Simulation summary

## hexagonal As4Ba3GaNa3 (space group #186)
G0W0@r²SCAN, before the exciton results
calculated G0W0 band gap without excitonic effects: 1.22 eV

## orthorhombic ThNI (thorium nitride iodide) (space group #62)
G0W0@r²SCAN, before the exciton results
calculated G0W0 band gap without excitonic effects: 4.26 eV

## Rb2LiNbO4 (space group Cmc21)
G0W0@r²SCAN, before the exciton results
calculated G0W0 band gap without excitonic effects: 6.53 eV

## Be2AlPN4 (space group Pmn21)
G0W0@r²SCAN, before the exciton results
calculated G0W0 band gap without excitonic effects: 7.36 eV

## monoclinic La2MoO7Sr (space group #14)
G0W0@r²SCAN, before the exciton results
calculated G0W0 band gap without excitonic effects: 4.34 eV

## rhombohedral AlMg2NbO6 (space group #146)
G0W0@r²SCAN, before the exciton results
calculated G0W0 band gap without excitonic effects: 6.12 eV

## triclinic Be5O24Si6Zn7 (space group #1)
G0W0@r²SCAN, before the exciton results
calculated G0W0 band gap without excitonic effects: 7.07 eV

## tetragonal GaLiMg6O8 (space group #123)
G0W0@r²SCAN, before the exciton results
calculated G0W0 band gap without excitonic effects: 5.81 eV

## rhombohedral Hf2KO12V3 (space group #167)
G0W0@r²SCAN, before the exciton results
calculated G0W0 band gap without excitonic effects: 5.19 eV

## α-silver metavanadate
G0W0@r²SCAN, before the exciton results
calculated G0W0 band gap without excitonic effects: 3.27 eV